{"compound": "isolated system of one neutral beryllium atom and one neutral argon atom", "system": "lowest potential curve found, separated-atom asymptote set to zero", "method": "scalar-relativistic Hartree-Fock", "remark": "not checked against measurements", "interaction energy ΔE_int at 1.3 Å [eV]": 9.348, "interaction energy ΔE_int at 1.4 Å [eV]": 6.590, "interaction energy ΔE_int at 1.5 Å [eV]": 4.819, "interaction energy ΔE_int at 1.6 Å [eV]": 3.668, "interaction energy ΔE_int at 1.8 Å [eV]": 2.369, "interaction energy ΔE_int at 2 Å [eV]": 1.668}
{"compound": "an isolated pair of neutral Ne and Sr atoms", "system": "lowest electronic state found, relative to the separate atoms", "method": "scalar-relativistic CCSD(T)", "remark": "not checked against measurements", "interaction energy ΔE_int at 1.8 Å [eV]": 3.309, "interaction energy ΔE_int at 2 Å [eV]": 1.569, "interaction energy ΔE_int at 2.2 Å [eV]": 0.813, "interaction energy ΔE_int at 2.4 Å [eV]": 0.480, "interaction energy ΔE_int at 2.6 Å [eV]": 0.320, "interaction energy ΔE_int at 2.8 Å [eV]": 0.228}
{"compound": "isolated system of one neutral neon atom and one neutral arsenic atom", "system": "lowest potential curve found, separated-atom asymptote set to zero", "method": "scalar-relativistic r²SCAN", "remark": "not checked against measurements", "interaction energy ΔE_int at 2.8 Å [eV]": 0.123, "interaction energy ΔE_int at 3 Å [eV]": 0.056, "interaction energy ΔE_int at 3.25 Å [eV]": 0.017}
{"compound": "isolated system of one neutral tellurium atom and one neutral iridium atom", "system": "lowest potential curve found, separated-atom asymptote set to zero", "method": "scalar-relativistic LDA", "remark": "not checked against measurements; lacks spin-orbit coupling, which matters here", "interaction energy ΔE_int at 1.2 Å [eV]": 127.8, "interaction energy ΔE_int at 1.3 Å [eV]": 80.81, "interaction energy ΔE_int at 1.4 Å [eV]": 49.83, "interaction energy ΔE_int at 1.5 Å [eV]": 29.47, "interaction energy ΔE_int at 1.6 Å [eV]": 16.27, "interaction energy ΔE_int at 1.8 Å [eV]": 2.310}
{"compound": "isolated system of one neutral nickel atom and one neutral lanthanum atom", "system": "lowest potential curve found, separated-atom asymptote set to zero", "method": "scalar-relativistic CCSD(T)", "remark": "not checked against measurements; less sure, as one determinant describes the pair poorly", "interaction energy ΔE_int at 1.1 Å [eV]": 85.15, "interaction energy ΔE_int at 1.2 Å [eV]": 51.22}
{"compound": "isolated system of one neutral phosphorus atom and one neutral strontium atom", "system": "lowest potential curve found, separated-atom asymptote set to zero", "method": "scalar-relativistic CCSD(T)", "remark": "not checked against measurements", "interaction energy ΔE_int at 0.5 Å [eV]": 1150.0, "interaction energy ΔE_int at 0.6 Å [eV]": 648.5, "interaction energy ΔE_int at 0.7 Å [eV]": 400.1, "interaction energy ΔE_int at 0.8 Å [eV]": 264.6, "interaction energy ΔE_int at 0.9 Å [eV]": 179.9, "interaction energy ΔE_int at 1 Å [eV]": 121.6}
{"compound": "isolated system of one neutral helium atom and one neutral hafnium atom", "system": "lowest potential curve found, separated-atom asymptote set to zero", "method": "scalar-relativistic Hartree-Fock", "remark": "not checked against measurements; lacks spin-orbit coupling, which matters here", "interaction energy ΔE_int at 2 Å [eV]": 0.831, "interaction energy ΔE_int at 2.2 Å [eV]": 0.643, "interaction energy ΔE_int at 2.4 Å [eV]": 0.482, "interaction energy ΔE_int at 2.6 Å [eV]": 0.349, "interaction energy ΔE_int at 2.8 Å [eV]": 0.245, "interaction energy ΔE_int at 3 Å [eV]": 0.169}
{"compound": "isolated system of one neutral sulfur atom and one neutral xenon atom", "system": "lowest potential curve found, separated-atom asymptote set to zero", "method": "scalar-relativistic CCSD(T)", "remark": "not checked against measurements", "interaction energy ΔE_int at 1.5 Å [eV]": 23.42, "interaction energy ΔE_int at 1.6 Å [eV]": 15.23, "interaction energy ΔE_int at 1.8 Å [eV]": 6.224, "interaction energy ΔE_int at 2 Å [eV]": 2.484, "interaction energy ΔE_int at 2.2 Å [eV]": 1.101, "interaction energy ΔE_int at 2.4 Å [eV]": 0.734}
{"compound": "isolated system of one neutral selenium atom and one neutral niobium atom", "system": "lowest potential curve found, separated-atom asymptote set to zero", "method": "scalar-relativistic MP2", "remark": "not checked against measurements", "interaction energy ΔE_int at 0.9 Å [eV]": 258.5, "interaction energy ΔE_int at 1 Å [eV]": 167.7, "interaction energy ΔE_int at 1.1 Å [eV]": 109.2, "interaction energy ΔE_int at 1.3 Å [eV]": 45.47, "interaction energy ΔE_int at 1.4 Å [eV]": 27.93, "interaction energy ΔE_int at 1.5 Å [eV]": 16.06}
{"compound": "an isolated pair of neutral Al and Sb atoms", "system": "lowest electronic state found, relative to the separate atoms", "method": "scalar-relativistic LDA", "remark": "not checked against measurements", "interaction energy ΔE_int at 0.2 Å [eV]": 11613.2, "interaction energy ΔE_int at 0.25 Å [eV]": 7155.4, "interaction energy ΔE_int at 0.3 Å [eV]": 4760.4, "interaction energy ΔE_int at 0.35 Å [eV]": 3313.2, "interaction energy ΔE_int at 0.45 Å [eV]": 1686.8, "interaction energy ΔE_int at 0.5 Å [eV]": 1245.6}
{"compound": "isolated system of one neutral rubidium atom and one neutral antimony atom", "system": "lowest potential curve found, separated-atom asymptote set to zero", "method": "scalar-relativistic r²SCAN", "remark": "not checked against measurements", "interaction energy ΔE_int at 0.3 Å [eV]": 11078.4, "interaction energy ΔE_int at 0.35 Å [eV]": 7586.7, "interaction energy ΔE_int at 0.4 Å [eV]": 5281.3, "interaction energy ΔE_int at 0.45 Å [eV]": 3739.4, "interaction energy ΔE_int at 0.5 Å [eV]": 2740.2, "interaction energy ΔE_int at 0.6 Å [eV]": 1584.1}
{"compound": "an isolated pair of neutral B atoms", "system": "lowest electronic state found, relative to the separate atoms", "method": "scalar-relativistic MP2", "remark": "not checked against measurements", "interaction energy ΔE_int at 0.6 Å [eV]": 52.31, "interaction energy ΔE_int at 0.7 Å [eV]": 34.28, "interaction energy ΔE_int at 0.8 Å [eV]": 22.11, "interaction energy ΔE_int at 0.9 Å [eV]": 13.52, "interaction energy ΔE_int at 1 Å [eV]": 7.610, "interaction energy ΔE_int at 1.1 Å [eV]": 2.638}
{"compound": "isolated system of one neutral arsenic atom and one neutral palladium atom", "system": "lowest potential curve found, separated-atom asymptote set to zero", "method": "scalar-relativistic ωB97M-V", "remark": "not checked against measurements", "interaction energy ΔE_int at 0.7 Å [eV]": 706.1, "interaction energy ΔE_int at 0.8 Å [eV]": 435.0, "interaction energy ΔE_int at 0.9 Å [eV]": 273.4, "interaction energy ΔE_int at 1 Å [eV]": 170.9, "interaction energy ΔE_int at 1.1 Å [eV]": 104.9, "interaction energy ΔE_int at 1.2 Å [eV]": 64.30}
{"compound": "neutral Cl atom interacting with a second neutral Cl atom in vacuum", "system": "lowest potential curve found, separated-atom asymptote set to zero", "method": "scalar-relativistic CCSD(T)", "remark": "not checked against measurements", "interaction energy ΔE_int at 1.4 Å [eV]": 8.263, "interaction energy ΔE_int at 1.5 Å [eV]": 3.562, "interaction energy ΔE_int at 1.6 Å [eV]": 0.703, "interaction energy ΔE_int at 1.8 Å [eV]": -1.887, "interaction energy ΔE_int at 2 Å [eV]": -2.423}
{"compound": "isolated system of one neutral cobalt atom and one neutral arsenic atom", "system": "lowest potential curve found, separated-atom asymptote set to zero", "method": "scalar-relativistic Hartree-Fock", "remark": "not checked against measurements", "interaction energy ΔE_int at 1.2 Å [eV]": 42.10, "interaction energy ΔE_int at 1.3 Å [eV]": 27.51, "interaction energy ΔE_int at 1.4 Å [eV]": 18.42, "interaction energy ΔE_int at 1.5 Å [eV]": 12.64, "interaction energy ΔE_int at 1.6 Å [eV]": 8.597, "interaction energy ΔE_int at 1.8 Å [eV]": 3.887}
{"compound": "isolated system of one neutral sodium atom and one neutral platinum atom", "system": "lowest potential curve found, separated-atom asymptote set to zero", "method": "scalar-relativistic MP2", "remark": "not checked against measurements; lacks spin-orbit coupling, which matters here", "interaction energy ΔE_int at 1.5 Å [eV]": 9.271, "interaction energy ΔE_int at 1.6 Å [eV]": 5.475, "interaction energy ΔE_int at 1.8 Å [eV]": 1.414, "interaction energy ΔE_int at 2 Å [eV]": -0.712, "interaction energy ΔE_int at 2.2 Å [eV]": -1.880}